Simulation summary

* CoZnSiO<sub>4</sub> (No. 74), (100) in-plane biaxial strain of +1%: PET-OMat-S (machine-learned potential) E(ε) − E(0) 2.110 meV/atom, average in-plane normal stress (+ tensile, − compressive) 3.254 GPa
* In6P5As (C222), +2% biaxial strain in the (001) plane: PET-OMAD-S (machine-learned potential) volume per atom 26.3 Å³/atom